* trigonal Cs3Sb2Br9 (space group P-3m1, #164), cell and ions relaxed in r2SCAN+rVV10: G₀W₀@r2SCAN computed least direct gap 3.20 eV; vs observed: band gap = 2.36 eV (trigonal)